Calculated properties

In8SbP7 (space group P3m1), bands: hse06, direction: slowest, kelvin: 300, field: 100, length: 50; ensemble Monte Carlo (on r2SCAN's valleys corrected by HSE06); electron v_avg (first 50 nm, 100 kV/cm, slowest direction) 4.73 10⁷ cm/s; Monte Carlo electron mobility parallel to the field in the slowest direction 5400 cm²/Vs